Calculated properties

formula, symmetry, case, theory, computed electronic gap between occupied and empty levels [eV]
α-As2Te3, C2/m, "Mo substituting for As (6-fold site), 25% Mo", HSE06, 0.000